{"compound": "one-third dissociated H₂S monolayer on zinc-blende ZnS(110) (one molecule per surface Zn, fragments SH and H)", "system": "band of the less bonded S-H stretch of hydrogen-bonded SH2 bonded to Zn (the higher in wavenumber of 2 such; one mode per cell) at the reacting site after the step S-H* + SiMe3(NMe2) → S-SiMe3* + HNMe2, computational cell 1.2 nm² in area", "method": "r²SCAN+rVV10", "remark": "the product may have lower forms", "d_avg of the bonds involved in the stretching mode [Å]": 1.356, "Cartesian IFC between the bonded atoms in the bond direction [eV/Å²]": 22.5, "d(H···S) [Å]": 2.53}
{"compound": "hydroxylated α-Al₂O₃(0001) surface with 15.3 bridging OH groups per nm²", "system": "C atom (in C9H24N3Zr; bonded to 3 H and N; one of 3 alike) of the adsorbed product of the step O-H* + Zr(NEtMe)4 → O-Zr(NEtMe)3* + HNEtMe, areal coverage of 0.73 per square nanometer", "method": "r²SCAN ΔSCF on r²SCAN+rVV10 geometries", "remark": "not checked against measurements; the product may have lower forms", "ΔBE C 1s vs. isolated Zr(NEtMe)4 molecule (C bonded to 3 H and N, 4-atom average) [eV]": -1.42, "initial-state part of the C 1s shift (relative to C bonded to 3 H and N in gaseous Zr(NEtMe)4, a mean over 4 such atoms) [eV]": -0.69, "final-state (screening) part of the C 1s shift (relative to C bonded to 3 H and N in gaseous Zr(NEtMe)4, a mean over 4 such atoms) [eV]": -0.73}
{"compound": "isolated Rh atom adsorbed at the B-type ledge of Ir(111) (triangular microfacet geometry)", "method": "PBEsol", "relative energy of the lower-edge step site (terrace = 0) [eV]": -1.099}
{"compound": "MgAl₂O₄ glass", "system": "one triplet O2 molecule", "method": "r²SCAN+rVV10", "remark": "not checked against measurements; a learned potential made the glass; the search can miss sites where the gas takes an electron or reacts; for the intact gas, which may also react with the glass; in some cells the gas is partly an ion, which semilocal DFT favours, or some of the gas's spin passes to the glass, or one of the path's saddles is unconfirmed, so the barrier may be too low, or a lower path may be missing, or what the saddle joins is unconfirmed, or another electronic state may be lower, or the top is approximate, as no saddle converged, or the gas reacts beyond the saddle, or the barrier is only a lower bound for its path", "gas permeation barrier, taken as the maximum insertion energy along the easiest path through the glass with respect to the free gas (median of 5 supercells) [eV]": 3.14, "gas permeation activation barrier with zero-point vibrational energy (free gas to the highest point on the easiest path through the amorphous matrix, median for 5 cells) [eV]": 3.20, "median diffusion activation energy ED (5 cells, maximum along the most favourable pathway through the glass, measured from the most stable site) [eV]": 2.78, "ZPE-corrected diffusion barrier (highest point on the lowest-barrier path through the glass, relative to the most stable site, median of 5 cells) [eV]": 2.78}
{"compound": "3C-SiC", "space_group": "No. 216", "system": "P–vacancy defect pair (PSi–VC), 3C polytype, charge 0, spin 1/2, about Cs symmetry, nucleus: Si with 4 C at 1.88 to 1.89 Å, 3.05 Å from the atom with the most spin, mean of 2 alike", "method": "r²SCAN on HSE06 geometries", "remark": "the isotropic part lacks core polarization", "isotropic ²⁹Si hyperfine parameter A_iso [MHz]": -16.4, "²⁹Si anisotropic HFCC A_aniso (A∥ = A_iso + 2A_aniso) [MHz]": -1.37}
{"compound": "otherwise clean GaAs(001)-β2(2×4) surface", "system": "reaction Al(CH3)2* → AlCH3* + CH3* (decomposition of an adsorbed fragment; the group's CH3 moves to a surface Ga atom that is two bonds from its site, and its Al atom bonds to a surface As atom that is bonded to its site) at a threefold atom at the trench's edge and the dimer atom that it bears (Ga-CH3 and As-Al(CH3)2), slab model with a 2.55 nm² lateral cell", "method": "transition-state theory on RPBE//r²SCAN+rVV10", "remark": "r2SCAN+rVV10 missed its lab check on barriers; the surface rearranged as it relaxed", "log10 of the rate constant in s⁻¹ at 400 °C": 3.1, "log10 of the rate constant in s⁻¹ at 550 °C": 4.8, "log10 of the rate constant in s⁻¹ at 700 °C": 5.9}
{"compound": "InP", "system": "Be–N defect pair (BeIn–NP), charge +2, Cs symmetry, atom: the defect's N, with 1 Be and 1 P as neighbours", "method": "r2SCAN", "largest wavenumber from the one-atom partial Hessian (rest of the lattice frozen) [cm-1]": 898, "Einstein wavenumber along the intermediate principal axis (all other atoms fixed) [cm-1]": 375, "lowest vibrational wavenumber from the single-atom partial Hessian (all other atoms frozen) [cm-1]": 244}
{"compound": "amorphous Ga-Zn-O with Ga:Zn = 5:1", "system": "O atom (neighbours Ga at 1.83 Å (which has 4 O), Zn at 1.91 Å (4 O), Ga at 1.91 Å (5 O)), undefected host, quenched structure no. 3", "method": "HSE06 ΔSCF on r²SCAN geometries", "remark": "not checked against measurements; a learned potential made the glass", "O 1s core-level binding energy shift relative to the O average in the defect-free film [eV]": -0.31}